r²SCAN+rVV10 gives TiPd (space group P4/mmm) (no spin) a D_calc of 8.46 g/cc, an energy of cohesion of 5.20 eV per atom and a density of states at the Fermi level of 1.119 per eV per atom. Our DFT code (PBE) gives Be- and Zr-decorated (10-12) TB in Ru a γGB of -0.293 J/m2, a W_sep of 5.13 J/m2 and an embrittling potency ΔE_emb of 0.380 eV per solute. DFT-PBE gives a (100) slab of rock-salt ThSe a work function Φ of 2.52 eV. r²SCAN+rVV10 predicts that NiTaNbSe6 (space group R3m) (remark: the magnetic order is undecided) has a magnetic moment per atom of 0.07 μ_B/atom. Our DFT code (r²SCAN) gives a MoS2–WS2 alloy (5% WS2) with tantalum and oxygen doping levels of 10^20.6 and 10^16.3 cm⁻³, respectively, grown at 1100 °C (anion share 0, hydrogen pressure 10^−4 bar) and post-annealed at 675 °C (remark: hydrogen from H2 or its compound with the anion, whichever gives it the lower chemical potential) a log10 of the hole concentration in cm⁻³ of 20.60, a log10 concentration at the solubility limit (at./cm³) of 20.87 and a supersaturation expressed as a chemical potential difference of -0.204 eV. DFT-r2SCAN gives Ru4AlSi3 (space group P4/mmm) a D_calc of 8.54 g/cc, an energy of cohesion of 6.08 eV per atom and a density of states at the Fermi level of 0.18 per eV per atom. HSE06 defect and phase energies in mass action predicts that GaSe, doped with 10^18.5 cm⁻³ Cd, grown at 900 °C with anion share 1 has a supersaturation expressed as a chemical potential difference of 0.436 eV. Our DFT code (r²SCAN) gives ZnO:Li (N_Li = 10^18.3 cm⁻³, T_growth = 1300 °C, anion share = 1) a Fermi level position at 300 K of 0.162 eV, an acceptor depth of 0.234 eV, a decimal logarithm of the compensation charge density in cm⁻³ of 12.11, a log10 concentration at the solubility limit (at./cm³) of 21.21 and a supersaturation expressed as a chemical potential difference of -1.56 eV. DFT-r2SCAN gives GdCoC (space group P4_2/mmc) an E_f of -0.29 eV per atom. VASP (PBE, k-mesh) gives OV⁰ in 3C-SiC with side C+C+C at (0, 0, −1)% strain a zero-phonon line of 0.8405 eV and a total Huang–Rhys factor S of 0.463. r²SCAN+rVV10 gives the (110) surface of PbSn2O6 (space group P42/mnm) an E_surf of 1.38 J/m2. r²SCAN+rVV10 gives a (001) slab of GaCl (space group C2/m) an electron affinity (semilocal DFT) of 4.10 eV and an ionisation potential from a semi-local functional of 4.83 eV. DFT-r2SCAN predicts that CaPtAl4Si2 (space group P-3m1) has an E_f of -0.58 eV per atom. DFT-PBE gives Lu2Ru (space group I4/mcm) a D_calc of 10.96 g/cc, an energy of cohesion of 5.42 eV per atom and a density of states at the Fermi level of 0.54 per eV per atom. VASP (PBEsol with hybrid band edges) gives boron-doped silicon with a dopant concentration of 10^19.4 cm⁻³, grown at 1200 °C under a hydrogen partial pressure of 10^−3.5 bar a log10 of the hole concentration in cm⁻³ of 19.40 and a decimal logarithm of the compensation charge density in cm⁻³ of 13.39. PBE0 gives ScAlO3 perovskite (space group Pnma) a calculated energy gap of 7.38 eV.